Calculated properties

Q: What does r²SCAN give for GaInAu2Hf2 [R3m, rhombohedral] ((2,2) superlattice)?
A: The B0 is 132 GPa.